Calculations on a zirconium vacancy defect paired with a carbon interstitial (Vac$_{Zr}$–C$_{i}$) in ZrAl [Cmcm, #63] (in a hole beside the vacant site) with PBEsol + defect scattering theory (remark: not checked against measurements) yield a residual resistivity in the dilute limit (averaged over directions) of 50.0 μΩ cm per at.%.

With TASK, we obtain for Ga replacing Hf near the interface of an amorphous HfO$_2$ layer on amorphous InGa$_3$Zn$_2$O$_8$ (distance to interface 1 = 0.5 Å, in a-HfO$_2$, O coordination number 6) (remark: one site in one model; one charge is only metastable; the glass itself may hold the carrier; not converged with the cell's size; the same calculation in HSE06 missed its lab check) a transition level above valence band of amorphous InGa3Zn2O8 (0/-1) of 0.28 eV.

Calculations on Y on Hf's site next to interstitial H in HfO2 [Pca21] (charge +1, spin 1/2, about C1 symmetry) with HSE06 (remark: the electron may be partly the host's own) yield a net spin on all the H atoms of 0.00 electrons, a net spin on all the Hf atoms of -0.04 electrons, a net spin on all the O atoms of 1.04 electrons and a net spin on all the Y atoms of 0.00 electrons.

With r2SCAN+rVV10, we obtain for a wurtzite Al$_{0.67}$Sc$_{0.33}$N(0001) capacitor with short-circuited Mo(110) electrodes (8 cation planes thick, ordered alloy with zigzag chains of the rarer cation, bcc Mo strained to fit the film, abrupt single-domain model, with Ta in place of the metal of the electrode's first plane at its top interface, polarized away from the top interface, at the interface that the polarization points toward) (remark: not checked against measurements) a distance from the film's outermost cations to the electrode's first plane of 2.58 Å, a buckling of the electrode's first plane of 0.45 Å, a Bader charge of the nearer half of the electrode of -3.32 e/nm², a mean Bader charge of the film's outermost N of -2.21 e and a greatest height of the film's N beyond its outermost cations of -0.32 Å.